Computed values

HSE06+D3 run on ilmenite-type MgSnO₃ (space group R-3) finished: calculated lowest direct bandgap = 4.98 eV, mass per unit volume = 5.78 g cm⁻³
r²SCAN run on Ta₂NbC₃ (space group I4/mmm), hydrogen in an interstitial position (Hᵢ) finished: interstitial hydrogen binding energy = -2.00 eV, effective volume of one added hydrogen atom = 3.3 Å^3, change in the cell's net magnetic moment due to a single hydrogen interstitial = 0.00 μB
r²SCAN run on Mg₁₆ReSb₇N₂₄ (1 0 1) (space group Pm) finished: E_surf = 1.2 J/m^2
r²SCAN+rVV10 run on LiSr₂Zn₂As₃ (0001) (space group P6₃/mmc) finished: E_surf = 0.7 J/m^2
r²SCAN+rVV10 run on RbHgI3 (space group P4/mmm) finished: G-modulus = 10 GPa, elastic modulus = 25 GPa
HSE06 run on Bi2Mn3InO11 (space group Pn-3) (remark: the magnetic order is undecided) finished: magnetic moment = 0.5 μ_B/atom
a learned potential (on structures that it relaxed and DFT didn't) run on CoAl₃O₆ (space group R-3c), ion: Cu, by: interstitial, directions: 1 finished: MLIP migration barrier of interstitial Cu along the lowest-energy path = 2.80 eV
r²SCAN run on LiTl₂In₃F₁₂ (space group R-3m) finished: G-modulus = 12 GPa, elastic modulus = 32 GPa
r²SCAN run on LiN₃ (space group C2/m) finished: G-modulus = 17 GPa, elastic modulus = 44 GPa
HSE06 run on BaMg₃GaAlGe₂O₁₀Cl₂ (space group P2₁) finished: volume per atom = 14 A^3/atom
r²SCAN run on Er₁₂Os₇ (space group P-3) finished: ΔHf = -0.4 eV/atom
r²SCAN run on Mg₃Be₄Te₇ (space group P2₁), anion: Te finished: hydrolysis energy (forming H₂Te) = -1.84 eV per H₂O